Calculated properties

- Sc2AlN3 (P-3m1): GW (G0W0@LDA) calculated band-gap energy 1.5 eV
- Rb2SeCl3I3 (R3m): HSE06 calculated band-gap energy 2.2 eV
- NaLi2H3 (P-3m1): GW (G0W0@PBE) calculated band-gap energy 5.9 eV
- In2GaAlP4 (R3m), at 2 GPa: r2SCAN+D3(BJ) calculated band-gap energy 1.4 eV; vs measured: Al0.25Ga0.25In0.5P (alloy, F-43m) at ambient pressure: band gap 2.25 eV (disordered alloy, at direct-indirect crossover composition)
- Cd2SeTe (R3m): GGA-PBE (remark: doubtful: the gap is so narrow that the bands may be crossed or inverted) calculated band-gap energy 0.1 eV
- Y2Sc3Al2N7 (R3m), (0001)-plane biaxial strain: -0.5%: GGA-PBEsol calculated band-gap energy 0.0 eV
- ZrTiN2I2 (Pmm2): B3LYP calculated band-gap energy 1.7 eV
- LiFeN (P63mc): GW (G0W0@PBE) (remark: doubtful: the k-points may have missed a band edge, or a crossing of bands) calculated band-gap energy 0.5 eV
- KMoAl2F6 (Fm-3m), on the lattice of KMoTl2F6: HSE06@PBE calculated band-gap energy 1.5 eV
- BeGeCTe (I212121): r²SCAN calculated band-gap energy 0.0 eV
- K2TaNbO6 (P4/mmm): LDA calculated band-gap energy 1.5 eV; vs measured: KTa0.5Nb0.5O3 (alloy): band gap 3.6 eV
- CdFeSeTe (Pmmm), in the unit cell of CdFeSTe: GGA-PBE calculated band-gap energy 0.0 eV